DFT results

Task: estimate the r2SCAN+rVV10 on rescaled r2SCAN geometries result for a F interstitial defect (F_i) in NiAl (Pm-3m) (HF/H2 atmosphere at 1 bar per gas, in the absence of compound formation) (remark: not checked against measurements).
Answer: common logarithm of the equilibrium F-to-host atom ratio in solid solution at 100 °C -42.2, common logarithm of the equilibrium F-to-host atom ratio in solid solution at 400 °C -25.1 and common logarithm of the equilibrium F-to-host atom ratio in solid solution at 800 °C -17.0

Task: estimate the PBEsol on rescaled r2SCAN geometries result for F bound to a monovacancy in Ru (P63/mmc) (equilibrium vacancies, 1 bar F2, compound formation excluded) (remark: not checked against measurements).
Answer: common logarithm of the equilibrium F-to-host atom ratio in solid solution at 100 °C -32.4, common logarithm of the equilibrium F-to-host atom ratio in solid solution at 400 °C -19.6 and common logarithm of the equilibrium F-to-host atom ratio in solid solution at 800 °C -13.6

Task: estimate the RPBE on rescaled r2SCAN geometries result for a F interstitial defect (F_i) in W (Pm-3n) (at 1 bar F2, assuming no compound formation) (remark: not checked against measurements).
Answer: common logarithm of the equilibrium F-to-host atom ratio in solid solution at 100 °C -39.0, common logarithm of the equilibrium F-to-host atom ratio in solid solution at 400 °C -23.6 and common logarithm of the equilibrium F-to-host atom ratio in solid solution at 800 °C -16.4

Q: What does RPBE give for F bound to a monovacancy in Ni (Fm-3m) (ferromagnetic, equilibrium vacancy concentration, p(F2) = 1 bar, assuming no compound formation) (remark: not checked against measurements)?
A: The common logarithm of the equilibrium F-to-host atom ratio in solid solution at 100 °C is -10.7, the common logarithm of the equilibrium F-to-host atom ratio in solid solution at 400 °C is -7.0 and the common logarithm of the equilibrium F-to-host atom ratio in solid solution at 800 °C is -5.2.

Q: What does PBEsol on rescaled r2SCAN geometries give for a F interstitial defect (F_i) in Ir (Fm-3m) (HF/H2 atmosphere at 1 bar per gas, in the absence of compound formation) (remark: not checked against measurements)?
A: The common logarithm of the equilibrium F-to-host atom ratio in solid solution at 100 °C is -104.3, the common logarithm of the equilibrium F-to-host atom ratio in solid solution at 400 °C is -60.0 and the common logarithm of the equilibrium F-to-host atom ratio in solid solution at 800 °C is -39.3.

Q: What does r2SCAN+rVV10 on rescaled r2SCAN geometries give for F trapped at a vacancy in Mo (Im-3m) (vacancies in equilibrium, under 1 bar each of HF and H2, if no compound forms) (remark: not checked against measurements)?
A: The common logarithm of the equilibrium F-to-host atom ratio in solid solution at 100 °C is -55.1, the common logarithm of the equilibrium F-to-host atom ratio in solid solution at 400 °C is -32.1 and the common logarithm of the equilibrium F-to-host atom ratio in solid solution at 800 °C is -21.3.

Q: What does r2SCAN give for interstitial F in Mo3Si (Pm-3n) (under 1 bar of F2, if no compound forms) (remark: not checked against measurements)?
A: The common logarithm of the equilibrium F-to-host atom ratio in solid solution at 100 °C is -30.9, the common logarithm of the equilibrium F-to-host atom ratio in solid solution at 400 °C is -18.9 and the common logarithm of the equilibrium F-to-host atom ratio in solid solution at 800 °C is -13.2.

Q: What does r2SCAN give for F trapped at a vacancy in Cu (Fm-3m) (vacancies in equilibrium, under 1 bar each of HF and H2, if no compound forms) (remark: not checked against measurements; it has a very soft mode at the vacancy, so its vibrations are rough)?
A: The common logarithm of the equilibrium F-to-host atom ratio in solid solution at 100 °C is -29.5, the common logarithm of the equilibrium F-to-host atom ratio in solid solution at 400 °C is -17.3 and the common logarithm of the equilibrium F-to-host atom ratio in solid solution at 800 °C is -11.6.